tetragonal GeTe3 (P4/mmm, No. 123) / SCAN+rVV10 (remark: doubtful) / density of states within about 0.2 eV of the Fermi level: 0.393 states/eV per atom / mean Fermi velocity: 11.11 10⁵ m/s
RuRhNiIr (Cmm2) / r2SCAN / energy of formation: 0.36 eV per atom
Rb3SiH7 (P4/mbm) / PBEsol / volume: 15.2 Å³ per atom
orthorhombic CoNi4 (Immm, No. 71) / PBEsol+DMFT / largest lasting moment of a d shell in the paramagnet: 1.234 μB / largest instantaneous moment of a d shell: 1.745 μB / mass enhancement of the quasiparticles: 2.526
trigonal CsMnFeO6 (P312, No. 149) / PBEsol / volume: 15.0 Å³ per atom
tetragonal PtNi2Si (I-4m2, No. 119), in the PtNi2Ga lattice / LDA / density of states within about 0.2 eV of the Fermi level: 0.719 states/eV per atom / mean Fermi velocity: 3.386 10⁵ m/s / largest spin moment on one atom: 0.000 μB
cubic TiFeRhGe (F-43m, No. 216), in the MnFeRhGe lattice / mBEEF / net moment: 0.25 μB per atom
orthorhombic BiN2F5 (Immm, No. 71) / LDA / mean electron mass: 2.01 electron masses